CaPd2Si2Sr (P4mm) by HSE12s+SOC -> average DOS within approximately ±0.2 eV of the Fermi level 0.557 states/eV per atom
Lu4O (Pm-3m) by LDA -> average DOS within approximately ±0.2 eV of the Fermi level 0.976 states/eV per atom
CuTe2Ti6 (P-62m) by LDA (remark: doubtful: the average over energy may be far from the value at the Fermi level itself, and can even change the other way) -> average DOS within approximately ±0.2 eV of the Fermi level 0.745 states/eV per atom
NbSn2Ta2 (P4/mbm) by GGA-PBEsol -> average DOS within approximately ±0.2 eV of the Fermi level 0.631 states/eV per atom
BaMgAg2In (I-4m2) by HSE -> average DOS within approximately ±0.2 eV of the Fermi level 0.467 states/eV per atom
CsCl-type CoSi (Pm-3m), -1.5% (001) biaxial strain by r²SCAN -> average DOS within approximately ±0.2 eV of the Fermi level 0.458 states/eV per atom, mean Fermi velocity ⟨v_F⟩ 2.901 10⁵ m/s, near-E_F spin polarization -60.50 %, maximum spin magnetic moment on a single atom 0.912 μB, E(ε) − E(0) 5.105 meV atom⁻¹
SeTi2 (P6_3/mmc) by LAK -> average DOS within approximately ±0.2 eV of the Fermi level 0.670 states/eV per atom
TiNbPt6 (P4/mmm) by LDA -> average DOS within approximately ±0.2 eV of the Fermi level 1.137 states/eV per atom
NbV5 (Cmmm) by HSE -> average DOS within approximately ±0.2 eV of the Fermi level 1.137 states/eV per atom
CuRu4Ta3 (Pmmm) by SG4 -> average DOS within approximately ±0.2 eV of the Fermi level 0.357 states/eV per atom
AlMgNi2 (P4/mmm) by mBEEF -> average DOS within approximately ±0.2 eV of the Fermi level 0.522 states/eV per atom, mean Fermi velocity ⟨v_F⟩ 4.978 10⁵ m/s
HfGaSe (P4/nmm) by HSEsol+SOC -> average DOS within approximately ±0.2 eV of the Fermi level 0.299 states/eV per atom
P2Ru2Y (I4/mmm) by r²SCAN -> average DOS within approximately ±0.2 eV of the Fermi level 0.357 states/eV per atom
CdPt4Sc (F-43m) by WC -> average DOS within approximately ±0.2 eV of the Fermi level 0.399 states/eV per atom
CoIn3Ni2 (Cmmm) by r²SCAN -> average DOS within approximately ±0.2 eV of the Fermi level 0.562 states/eV per atom, ħω_p (directional average) 4.556 eV, (ρλ)_avg over directions 13.02 10⁻¹⁶ Ω m²
C4Nb2SiTi (P3m1), uniaxial [11-20] strain of +2.4%, laterally clamped by MS1 -> average DOS within approximately ±0.2 eV of the Fermi level 0.446 states/eV per atom, E(ε) − E(0) 6.203 meV atom⁻¹, tension-positive uniaxial stress 6.504 GPa
Au2GeMg2Si3Sr2 (C2) by OFR2 -> average DOS within approximately ±0.2 eV of the Fermi level 0.247 states/eV per atom
Y4AgAl3 (I4/mmm) by r2SCAN-L -> average DOS within approximately ±0.2 eV of the Fermi level 0.558 states/eV per atom
Cr3W5 (Im-3m) by GGA-PBEsol -> average DOS within approximately ±0.2 eV of the Fermi level 0.569 states/eV per atom, VRH shear modulus G 147.4 GPa, Hill-averaged Young's modulus 380.8 GPa, C11 533.2 GPa, C12 190.7 GPa, C44 133.3 GPa
C2Hf3N (P-3m1) by r²SCAN -> average DOS within approximately ±0.2 eV of the Fermi level 0.148 states/eV per atom
GeSb3 (R-3m) by optB88-vdW -> average DOS within approximately ±0.2 eV of the Fermi level 0.365 states/eV per atom
C2N2Nb3Ti (P4/mmm) by HSE -> average DOS within approximately ±0.2 eV of the Fermi level 0.349 states/eV per atom
Mo2PtTi2 (I4/mmm) by rSCAN -> average DOS within approximately ±0.2 eV of the Fermi level 0.530 states/eV per atom
Pt2S2Se4Zr (P3m1) by rev-vdW-DF2 -> average DOS within approximately ±0.2 eV of the Fermi level 0.124 states/eV per atom